First-principles data

At the LAK on r2SCAN geometries level, a Zn atom (bonded to 5 O; 2.51 Å from the defect) at interstitial H (charge -1; as a hydroxyl; nearest metals Zn at 2.5 Å, Ga at 2.5 Å, In at 2.6 Å, In at 2.7 Å and Zn at 3.0 Å) in low-density amorphous structure of InGaZnO4 at 5.24 grams per cubic centimetre (remark: such values missed their lab check; a learned potential made the glass; metals trap two of the electrons, and in HSE06 such forms are almost never as stable as charge +1; includes a lasting rearrangement of the glass) shows a zinc-67 quadrupolar coupling C_Q of 22.0 MHz.
At the HSE06 on r2SCAN geometries level, a Zn atom (bonded to 5 O at 2.00 to 2.17 Å) in Ga-Zn-O in the amorphous phase (Ga:Zn at. ratio 1:2) (quenched, defect-free, sample ID 2) (remark: such values missed their lab check; a learned potential made the glass) shows a zinc-67 quadrupolar coupling C_Q of 26.4 MHz.
At the r2SCAN level, a Zn atom (bonded to 4 O; 2.71 Å from the defect) at an O vacancy holding one H (charge -1; as H on metal; the missing O was bonded to 4 Zn; nearest metals Zn at 1.5 Å, Zn at 1.7 Å, In at 2.1 Å, Zn at 2.7 Å and Zn at 3.3 Å) in a-InGaZnO (In:Ga:Zn = 1:1:4) (remark: such values missed their lab check; a learned potential made the glass; it may ionize in a larger cell; metals trap two of the electrons, and in HSE06 such forms are almost never as stable as charge +1) shows a zinc-67 quadrupolar coupling C_Q of 27.9 MHz and an EFG asymmetry parameter η of 0.71.
According to r2SCAN, a Zn atom (neighbours O at 1.82, 1.89 and 1.95 Å; nearest metal Zn at 2.68 Å; 3.0 Å from the defect) at an O vacancy (charge +2; the missing O was bonded to 2 In and 2 Zn; nearest metals Zn at 2.0 Å, In at 2.4 Å, In at 2.4 Å, Zn at 3.0 Å and Ga at 3.4 Å) in a-InGaZnO (In:Ga:Zn = 1:1:2) (remark: such values missed their lab check; a learned potential made the glass; includes a lasting rearrangement of the glass) has a zinc-67 quadrupolar coupling C_Q of 54.3 MHz and an EFG asymmetry parameter η of 0.48.
At the r2SCAN level, a Zn atom (with a share of the trapped electrons; neighbours O at 1.90, 1.94 and 1.99 Å; nearest metal In at 2.66 Å; 2.36 Å from the defect) at interstitial H (charge -1; as a hydroxyl; nearest metals Zn at 2.4 Å, Zn at 2.4 Å, In at 2.5 Å, In at 2.6 Å and Zn at 3.4 Å) in amorphous In-Zn oxide (In:Zn = 1:3) (remark: such values missed their lab check; a learned potential made the glass; it may ionize in a larger cell; metals trap two of the electrons, and in HSE06 such forms are almost never as stable as charge +1) shows a zinc-67 quadrupolar coupling C_Q of 34.5 MHz and an EFG asymmetry parameter η of 0.17.
At the r2SCAN level, a Zn atom (bonded to 4 O; 2.91 Å from the defect) at interstitial H (charge -1; as H on metal; nearest metals In at 1.8 Å, Zn at 2.2 Å, Zn at 2.9 Å, Zn at 2.9 Å and Ga at 3.1 Å) in amorphous In-Ga-Zn oxide (In:Ga:Zn = 1:3:2) (remark: such values missed their lab check; a learned potential made the glass; usually not the lowest form at this charge; includes a lasting rearrangement of the glass) shows a zinc-67 quadrupolar coupling C_Q of 22.1 MHz and an EFG asymmetry parameter η of 0.29.
According to r2SCAN with semicore states, a Zn atom (bonded to 4 O at 1.92 to 2.11 Å) in In-Zn-O in the amorphous phase (In:Zn at. ratio 1:5) (quenched, defect-free, sample ID 1) (remark: such values missed their lab check; a learned potential made the glass) has a zinc-67 quadrupolar coupling C_Q of 30.3 MHz.
At the r2SCAN level, a Zn atom (bonded to 5 O at 1.94 to 2.35 Å) in a-InGaZnO (In:Ga:Zn = 5:1:6) (quenched, defect-free, sample ID 1) (remark: such values missed their lab check; a learned potential made the glass) shows a zinc-67 quadrupolar coupling C_Q of -25.2 MHz and an EFG asymmetry parameter η of 0.31.